Calculated properties

Hf4MnRh3 (P4/mmm)
functional: DFT (r2SCAN)
elastic constant (C11): 260 GPa
elastic constant (C12): 165 GPa
elastic constant (C13): 131 GPa
elastic constant (C33): 308 GPa
elastic constant (C44): 60.7 GPa
elastic constant (C66): 67.8 GPa